{"formula": "zinc-blende GaAs", "sg": "F-43m", "case": "As on Ga's site next to B on Ga's site, charge 0", "xc": "DFT (r2SCAN)", "remark": "such values missed their lab check; one k-point can split like atoms by about 0.3 eV", "As 3d XPS binding energy shift from the pristine host (initial-state approximation, one atom 4.6 Å away from the defect center) [eV]": -0.14}